* underdense amorphous InGaZnO4 of density 5.53 g/cm³, Ga atom (bonded to 4 O; 3.38 Å from the defect) at an O vacancy holding two H (charge 0; as two H on metals; the missing O was bonded to 1 Ga and 2 Zn; nearest metals Zn at 1.7 Å, Ga at 2.2 Å, Zn at 2.6 Å, Zn at 3.3 Å and Ga at 3.7 Å): DFT (r2SCAN) (remark: not checked against measurements; a learned potential made the glass; includes a lasting rearrangement of the glass; with the core hole its sign may differ) Ga 1s binding energy shift in the initial-state approximation, relative to the Ga mean in the pristine film -0.65 eV, Ga 1s binding energy shift without final-state effects, relative to the same atom in the absence of the defect -0.29 eV
* amorphous gallium zinc oxide with an atomic Ga:Zn ratio of 5:1, Ga atom (bonded to 4 O and 1 H; to 4 O without the defect; 1.98 Å from the defect) at an O vacancy holding one H (charge +1; as H on metal; the missing O was bonded to 3 Ga; nearest metals Ga at 1.8 Å, Ga at 2.2 Å, Ga at 2.4 Å, Ga at 3.3 Å and Ga at 3.5 Å): DFT (r2SCAN) (remark: not checked against measurements; a learned potential made the glass; without the cell's charged background, about 0.2 eV higher per unit of positive charge; with the core hole its sign may differ) Ga 1s binding energy shift in the initial-state approximation, relative to the Ga mean in the pristine film 0.56 eV, Ga 1s binding energy shift without final-state effects, relative to the same atom in the absence of the defect 0.47 eV
* amorphous In-Ga-Zn-O (In:Ga:Zn = 3:2:1), Ga atom (bonded to 4 O; 3.08 Å from the defect) at interstitial H (charge +1; as a hydroxyl; nearest metals Ga at 2.4 Å, Zn at 2.5 Å, Ga at 3.1 Å, In at 3.2 Å and Zn at 3.7 Å): DFT (r2SCAN) (remark: not checked against measurements; a learned potential made the glass; without the cell's charged background, about 0.2 eV higher per unit of positive charge; with the core hole its sign may differ) Ga 1s binding energy shift in the initial-state approximation, relative to the Ga mean in the pristine film -0.56 eV, Ga 1s binding energy shift without final-state effects, relative to the same atom in the absence of the defect 0.09 eV
* amorphous gallium zinc oxide with an atomic Ga:Zn ratio of 2:1, Ga atom (bonded to 4 O; 3.57 Å from the defect) at interstitial H (charge +1; as a hydroxyl; nearest metals Ga at 2.2 Å, Ga at 2.3 Å, Ga at 2.6 Å, Ga at 2.8 Å and Ga at 3.4 Å): DFT (r2SCAN) (remark: not checked against measurements; a learned potential made the glass; without the cell's charged background, about 0.2 eV higher per unit of positive charge; with the core hole its sign may differ) Ga 1s binding energy shift in the initial-state approximation, relative to the Ga mean in the pristine film -0.12 eV, Ga 1s binding energy shift without final-state effects, relative to the same atom in the absence of the defect -0.11 eV
* Ga2O3 in the amorphous phase, Ga atom (bonded to 4 O; 3.04 Å from the defect) at an O vacancy (charge +2; the missing O was bonded to 3 Ga; nearest metals Ga at 2.3 Å, Ga at 2.4 Å, Ga at 2.7 Å, Ga at 3.0 Å and Ga at 3.3 Å): DFT (r2SCAN) (remark: not checked against measurements; a learned potential made the glass; without the cell's charged background, about 0.2 eV higher per unit of positive charge; with the core hole its sign may differ) Ga 1s binding energy shift in the initial-state approximation, relative to the Ga mean in the pristine film 0.77 eV, Ga 1s binding energy shift without final-state effects, relative to the same atom in the absence of the defect 0.25 eV
* amorphous In-Ga-Zn-O (In:Ga:Zn = 1:3:2), Ga atom (with a share of the trapped electrons; neighbours O at 1.85, 1.89 and 1.95 Å; nearest metal Ga at 2.54 Å; 2.38 Å from the defect) at interstitial H (charge -1; as a hydroxyl; nearest metals Ga at 2.4 Å, In at 2.7 Å, In at 2.8 Å, Ga at 3.1 Å and Zn at 3.4 Å): DFT (r2SCAN) (remark: not checked against measurements; a learned potential made the glass; metals trap two of the electrons, and in HSE06 such forms are almost never as stable as charge +1; without the cell's charged background, about 0.2 eV higher per unit of positive charge; with the core hole its sign may differ) Ga 1s binding energy shift in the initial-state approximation, relative to the Ga mean in the pristine film -0.06 eV, Ga 1s binding energy shift without final-state effects, relative to the same atom in the absence of the defect 0.20 eV
* amorphous indium gallium oxide with an atomic In:Ga ratio of 1:1, Ga atom (bonded to 4 O; 3.81 Å from the defect) at an O vacancy holding one H (charge +1; as H on metal; the missing O was bonded to 2 In and 1 Ga; nearest metals In at 1.8 Å, In at 2.0 Å, Ga at 2.8 Å, In at 3.6 Å and Ga at 3.7 Å): DFT (r2SCAN) (remark: not checked against measurements; a learned potential made the glass; includes a lasting rearrangement of the glass; without the cell's charged background, about 0.2 eV higher per unit of positive charge; with the core hole its sign may differ) Ga 1s binding energy shift in the initial-state approximation, relative to the Ga mean in the pristine film -0.24 eV, Ga 1s binding energy shift without final-state effects, relative to the same atom in the absence of the defect -0.01 eV
* amorphous In-Ga-Zn-O (In:Ga:Zn = 1:2:1), Ga atom (neighbours O at 1.86, 1.87, 1.87 and 1.88 Å; nearest metal Ga at 2.88 Å; 2.31 Å from the defect) at an O vacancy (charge +2; the missing O was bonded to 2 Ga and 1 Zn; nearest metals Zn at 2.2 Å, Ga at 2.3 Å, Ga at 2.3 Å, Ga at 3.0 Å and Ga at 3.2 Å): DFT (r2SCAN) (remark: not checked against measurements; a learned potential made the glass; without the cell's charged background, about 0.2 eV higher per unit of positive charge; with the core hole its sign may differ) Ga 1s binding energy shift in the initial-state approximation, relative to the Ga mean in the pristine film 0.59 eV, Ga 1s binding energy shift without final-state effects, relative to the same atom in the absence of the defect 0.69 eV
* amorphous In-Ga-Zn oxide (In:Ga:Zn = 2:1:1), Ga atom (neighbours O at 1.83, 1.87 and 1.95 Å; H at 1.53 Å; nearest metal Zn at 2.78 Å; 1.53 Å from the defect) at an O vacancy holding one H (charge -1; as H on metal; the missing O was bonded to 1 Ga and 2 Zn; nearest metals Zn at 1.6 Å, Ga at 1.6 Å, Zn at 2.2 Å, Zn at 2.6 Å and In at 3.3 Å): DFT (r2SCAN) (remark: not checked against measurements; a learned potential made the glass; the structure isn't a minimum in HSE06; it may ionize in a larger cell; metals trap two of the electrons, and in HSE06 such forms are almost never as stable as charge +1; without the cell's charged background, about 0.2 eV higher per unit of positive charge; with the core hole its sign may differ) Ga 1s binding energy shift in the initial-state approximation, relative to the Ga mean in the pristine film 0.33 eV, Ga 1s binding energy shift without final-state effects, relative to the same atom in the absence of the defect 0.11 eV
* amorphous Ga-Zn oxide (Ga:Zn = 1:2), Ga atom (bonded to 4 O; to 5 O without the defect; 3.38 Å from the defect) at an O vacancy holding two H (charge 0; as two H on metals; the missing O was bonded to 2 Ga and 1 Zn; nearest metals Ga at 1.8 Å, Zn at 2.0 Å, Zn at 2.5 Å, Zn at 2.6 Å and Zn at 3.5 Å): DFT (r2SCAN) (remark: not checked against measurements; a learned potential made the glass; includes a lasting rearrangement of the glass; with the core hole its sign may differ) Ga 1s binding energy shift in the initial-state approximation, relative to the Ga mean in the pristine film -0.08 eV, Ga 1s binding energy shift without final-state effects, relative to the same atom in the absence of the defect -0.54 eV
* amorphous In-Ga-Zn-O (In:Ga:Zn = 2:1:3), Ga atom (bonded to 5 O; 3.49 Å from the defect) at interstitial H (charge -1; as H on metal; nearest metals Zn at 1.6 Å, Zn at 1.7 Å, In at 2.9 Å, In at 3.1 Å and Zn at 3.3 Å): DFT (r2SCAN) (remark: not checked against measurements; a learned potential made the glass; usually not the lowest form at this charge; without the cell's charged background, about 0.2 eV higher per unit of positive charge; with the core hole its sign may differ) Ga 1s binding energy shift in the initial-state approximation, relative to the Ga mean in the pristine film -0.25 eV, Ga 1s binding energy shift without final-state effects, relative to the same atom in the absence of the defect -0.16 eV
* amorphous In-Ga-Zn-O (In:Ga:Zn = 3:1:2), Ga atom (bonded to 4 O; 3.08 Å from the defect) at interstitial H (charge +1; as a hydroxyl; nearest metals In at 2.6 Å, In at 2.7 Å, Ga at 2.9 Å, In at 3.0 Å and Ga at 3.1 Å): DFT (r2SCAN) (remark: not checked against measurements; a learned potential made the glass; without the cell's charged background, about 0.2 eV higher per unit of positive charge; with the core hole its sign may differ) Ga 1s binding energy shift in the initial-state approximation, relative to the Ga mean in the pristine film 0.47 eV, Ga 1s binding energy shift without final-state effects, relative to the same atom in the absence of the defect 0.11 eV